Computed values

Crystal	System	Functional	Remark	Energy of the heaped or upright form less the flat-lying form [eV]
4-atom Cu cluster on β-Si3N4(0001) with 6.0 Si-H and 6.0 NH per nm²	without surface reaction	rev-vdW-DF2	the same calculation in r2SCAN+rVV10 missed its lab check; rests on an intact structure that is metastable against reacting with the surface; the flat form isn't level	0.02
3-atom iridium nucleus on the clean α-Al2O3(0001) surface	without surface reaction	rev-vdW-DF2	the same calculation in r2SCAN+rVV10 missed its lab check; the flat form isn't level	0.16
cluster of 5 Al atoms on adsorbate-free tetragonal W2N(001) isostructural with β-Mo2N	without surface reaction	PBEsol	the same calculation in r2SCAN+rVV10 missed its lab check; the surface is metastable, as it has a lower form	1.34
a 4-atom Ti cluster on bare MgO(100)	unreacted with the surface	r²SCAN+rVV10	this method missed its lab check	0.75
5-atom W nucleus on an Ir(111) substrate	without surface reaction	PBEsol	the same calculation in r2SCAN+rVV10 missed its lab check	1.22
W_3 on TiN(111):O, with O in all sites of the next N layer	without surface reaction	RPBE	the same calculation in r2SCAN+rVV10 missed its lab check; rests on an intact structure that is metastable against reacting with the surface; an idealized termination	0.29
Co_3 on one layer of hexagonal BN (h-BN)	without surface reaction	PBEsol	the same calculation in r2SCAN+rVV10 missed its lab check	-0.04
Sb_3 on the (101) surface of α-cristobalite SiO2 bearing 4.9 F atoms per nm²	without surface reaction	r²SCAN+rVV10	this method missed its lab check	0.03